DFT results

| crystal | symmetry | case | method | remark | result |
|---|---|---|---|---|---|
| Ca₄Ta₃NbN₈ | P6₃/mmc | - | DFT-r2SCAN | the magnetic order is undecided | largest local moment 0.33 μ_B; spontaneous magnetization 0.14 T; absolute spin polarisation at the Fermi level 38 %; magnetic energy difference ΔE = E_other − E_FM (lowest-energy other order) 1 meV per magnetic atom |
| Rb₄NaLu₃Ta₂O₁₂ | P2 | - | r2SCANh | - | V/N 17 Å^3/atom |
| Sr₂ZrO₄ | Pbca | - | PBE0 | - | DFT-PBE0 energy gap E_g 5.98 eV |
| Mg₃₁CoO₃₂ | R-3m | - | r2SCAN+U | - | mass density 3.69 g/cc; E_compound − E_competing phases 1 meV per atom |
| Si₃B₁₁ | Cm | - | DFT-r2SCAN | - | mass density 2.45 g/cc; cohesive energy of the solid 5.87 eV atom⁻¹; DOS at the Fermi level 0.21 per eV per atom |
| Ca3Mg(CO3)4 | P21 | - | DFT-r2SCAN | - | formation energy from the elements -2.3 eV atom⁻¹ |
| AgPb₂Zn₂GaW₂O₁₂ | I4₁/acd | - | r2SCAN+U | - | mass density 8.11 g/cc; E_compound − E_competing phases 67 meV per atom |
| NaLi₅Zn₃S₆ | P31m | - | DFT-r2SCAN | - | mass density 2.86 g/cc; E_compound − E_competing phases 30 meV per atom; cohesive energy of the solid 3.32 eV atom⁻¹ |
| CaGaO(BO₃) | Ccc2 | - | DFT-r2SCAN | - | formation energy from the elements -2.7 eV atom⁻¹ |
| Mg₃GeSb₄(BF₄)₄F₁₈ | R3 | - | DD-r2SCANH with spin-orbit coupling | - | energy by which the lowest direct gap exceeds the band gap with the DD-r2SCANH functional 0.04 eV |
| Lu₃Mg₂N₄ | R-3m | - | DFT-PBEsol | - | net magnetic moment μ 0.0 Bohr magnetons per atom |
| Pd₁₂P₂H₅ | Pmm2 | spin-orbit: if heavy | DFT-r2SCAN | - | α²F-weighted log-average phonon energy from r2SCAN, including any correction for SOC 20.4 meV; defect-free London length λ_L calculated with r2SCAN, including the spin-orbit correction if any 62 nm; ξ_clean (r²SCAN, incl. spin-orbit coupling correction, if any) 41 nm; spread of the SC gap Δ(k) over the FS (r2SCAN, incl. any SOC correction) 155 %; r2SCAN λ⟨ω²⟩ with spin-orbit correction where applied 965 meV² |
| ZnGa₂GeN₄ | I-42m | - | DD-RSH-CAM with spin-orbit coupling | - | calculated excess of the smallest direct bandgap over the fundamental bandgap at the DD-RSH-CAM level 0.00 eV |
| orthorhombic perovskite KNbO₃ | - | - | DFT-HSE06 | - | calculated direct band gap 4.24 eV |
| In2AsP | Pmn21 | - | DFT-HSE06 | - | formation energy from the elements -0.3 eV atom⁻¹ |
| Si₃C₂S₂ | P-4m2 | - | r2SCAN+rVV10 | - | incompressibility 65 GPa |